mBEEF predicts that Sn$_{2}$Si$_{3}$C$_{4}$Ge (space group No. 44) has a DOS near E$_{F}$ (about ±0.2 eV) of 0.222 states/eV per atom. rev-vdW-DF2 gives the (100) surface of Sc2Ru3Al (space group Cmmm) (8.7 Å film) (remark: doubtful) a DOS near E$_{F}$ (about ±0.2 eV) of 0.941 states/eV per atom. vdW-DF-cx predicts that the (100) facet of intermetallic MoRu (space group No. 5) (d$_{slab}$ = 7.0 Å) has a DOS near E$_{F}$ (about ±0.2 eV) of 1.074 states/eV per atom. HSE06 predicts that CaRh2GaSi (space group P4/nmm) has a DOS near E$_{F}$ (about ±0.2 eV) of 0.262 states/eV per atom.